gas-phase dissociation Nb(NtBu)(OH)2 → Nb(OH)2 + NtBu by PBE0-D3(BJ)//ωB97X-D3(BJ) (remark: not checked against measurements) => BDE at 0 K 4.99 eV
Br atom loss from gaseous InH₂Br to form InH₂ by CCSD(T)//ωB97X-D3(BJ) (remark: not checked against measurements) => BDE at 0 K 3.66 eV
the gas-phase dissociation Al(O)Me → AlO + CH3 by ωB97M-V//ωB97X-D3(BJ) (remark: not checked against measurements) => BDE at 0 K 3.15 eV
H atom loss from gaseous CF₃OH to form CF₃O, parent molecule: trifluoromethanol by CCSD(T)//ωB97X-D3(BJ) (remark: not checked against measurements) => BDE at 0 K 5.07 eV
gas-phase dissociation SiH3(iBu) → SiH3 + iBu by CCSD(T)//ωB97X-D3(BJ) (remark: not checked against measurements) => BDE at 0 K 3.61 eV
gas-phase dissociation AlH2(OEt) → AlH(OEt) + H by CCSD(T)//ωB97X-D3(BJ) (remark: not checked against measurements) => BDE at 0 K 3.61 eV
gas-phase dissociation YCl2(OiPr) → YCl2 + OiPr by B2GP-PLYP-D3(BJ)//ωB97X-D3(BJ) (remark: not checked against measurements) => BDE at 0 K 5.14 eV
gas-phase dissociation ZnEt(SMe) → Zn(SMe) + C2H5 by ωB97M-V//ωB97X-D3(BJ) (remark: not checked against measurements) => BDE at 0 K 2.84 eV